Computed values

Within Slack's formula on r2SCAN's elastic constants, Kurrol's salt (NaPO3) (P21/c) is found to have a lattice thermal conductivity at 300 K from the Slack model of 1.4 W/(m K). Sr$_2$FePdO$_6$ (R-3) was studied in Boltzmann equation in r2SCAN+U (remark: without scattering by electrons or spins; metallic, and in good metals electrons carry most of the heat; the lattice part leaves out scattering by electrons, so may be too high), where its ratio of κ$_{ph}$ along the most conductive direction to that along the least conductive (300 K, Boltzmann equation, r²SCAN+U) equals 1.10, its lowest directional κ$_L$ at 300 K (r2SCAN+U, phonon BTE) equals 1.56 W/(m K) and its r2SCAN+U direction-averaged lattice thermal conductivity κ$_L$ at 300 K equals 1.62 W/(m K). Rb2Zn3S4 (Ibam) was studied in r2SCAN meta-GGA, where its phononic thermal conductivity κ$_{ph}$ parallel to the crystallographic a axis at 300 K from the BTE at the r2SCAN level equals 1.80 W/(m K), its lattice thermal conductivity along the b axis at 300 K (BTE, r2SCAN) equals 1.57 W/(m K), its phonon thermal conductivity along the c axis at 300 K from r2SCAN Boltzmann transport calculations equals 1.06 W/(m K), its MFP below which phonons contribute 50% of κ$_{lat}$ at 300 K (r²SCAN, BTE) equals 15.3 nm, its mean κ$_{lat}$ at 300 K with no phonon–isotope scattering (r2SCAN phonon BTE) equals 1.49 W/(m K) and its 4ph scattering rate Γ$_{4ph}$ normalised by the total rate for heat-carrying modes at 300 K (BTE with r2SCAN force constants) equals 14.5 %. Li$_6$MgPd$_{12}$ (R-3) was studied in r2SCAN+rVV10, where its net magnetization equals 0.00 μB/atom. Ca6Zn2In (Immm) was studied in r2SCAN+rVV10, where its width of the hyperbolic energy window equals 0.00 eV, its CIE 1976 a,b chroma equals 5, its perceptual lightness L* equals 83, its colour coordinate a* equals 0.00, its b* value equals 5 and its lowest plasma energy ħω_p over all polarisations equals 2.02 eV. Within r2SCAN meta-GGA, Ba$_2$InSbO$_6$ (Fm-3m) is found to have a pressure coefficient dν/dP of the highest optical mode at Γ of 8.10 cm⁻¹ per GPa, a Grüneisen parameter γ of the highest Γ-point mode of 1.61, a dω/dP of the highest Raman-active mode of 8.10 cm⁻¹ per GPa, a lowest mode Grüneisen parameter among Γ-point phonons above 50 cm⁻¹ of 0.81, a bulk modulus B under hydrostatic conditions of 149 GPa and a frequency of the highest optical mode at q = 0 neglecting LO–TO splitting of 750 cm-1. Y5In2O2 (Imma) was studied in r2SCAN meta-GGA, where its electrical resistivity due to phonon scattering at 300 K in the direction of highest conductivity (r²SCAN plus any spin-orbit coupling correction) equals 71.19 μΩ-cm. Within DFT (PBEsol), ZrRh2Au (P4/mmm) is found to have a net magnetization of 0.00 μB/atom. The (100) surface of Tl4As2S5 (Cm) was studied in r2SCAN+rVV10, where its specific surface energy equals 0.26 J/m2. Within r2SCAN meta-GGA, ordered BaGe$_{2.5}$Si$_{1.5}$O$_9$ (P-6) is found to have a bulk modulus B of 125 GPa. Within HSE06 hybrid DFT, samarium orthoarsenate (I4$_1$/a) is found to have a V/N of 12.3 Å³ per atom. Within Boltzmann equation in r2SCAN, SrTiN$_2$ (P4/nmm) is found to have a wave-like tunneling fraction of the lattice thermal conductivity at 300 K from the Boltzmann transport equation with r2SCAN of 1.78 %, a lattice thermal conductivity anisotropy ratio κ$_{max}$/κ$_{min}$ at 300 K (BTE, r2SCAN) of 1.17, a worst-direction phonon thermal conductivity k$_{ph}$ at 300 K (Boltzmann transport, r2SCAN) of 9.65 W/(m K), an average relative linewidth ⟨Γ/ω⟩ at 300 K from the r2SCAN phonon Boltzmann equation of 1.51 % and an average lattice thermal conductivity at 300 K from the Boltzmann transport equation with r2SCAN of 10.77 W/(m K). Zn$_3$Al$_2$Se$_6$ (R3) was studied in r2SCAN+rVV10, where its D$_{calc}$ equals 4.64 g cm⁻³, its E$_{compound}$ − E$_{competing}$ phases equals 22 meV per atom and its E$_{coh}$ equals 3.51 eV/atom. Within r2SCAN+rVV10, SrZnSe2 (Pmn21) is found to have a V/N of 26.4 Å³ per atom. Within r2SCAN meta-GGA, Ho$_3$Ni$_6$Ga$_2$ (Im-3m) is found to have a shear modulus of 59 GPa and a Young's modulus of elasticity of 151 GPa. Fe$_2$Ga$_3$Ge (Fd-3m) was studied in r2SCAN meta-GGA, where its E$_f$ equals 0.10 eV/atom.